First-principles data

| Crystal | Space group | Functional | Resistivity times mean free path along worst axis [×10⁻¹⁶ Ω m²] |
|---|---|---|---|
| Pd4GeAs | Pnma, orthorhombic | DFT (r2SCAN) | 25.9 |
| SrHgSn | P6_3mc, hexagonal | DFT (r2SCAN) | 206 |